First-principles data

At the rev-vdW-DF2 level, the reaction MoF5(g) + 5/2 chd(g) → Mo(s) + 5/2 C6H6(g) + 5 HF(g) (chd: 1,3-cyclohexadiene) (remark: this method missed its lab check, putting depositions too far uphill) shows an electronic reaction energy of 0.15 eV, a reaction free energy with each gas at 1 bar (200 °C) of -2.32 eV, a reaction free energy with each gas at 1 bar (300 °C) of -2.80 eV and a reaction free energy with each gas at 1 bar (400 °C) of -3.29 eV.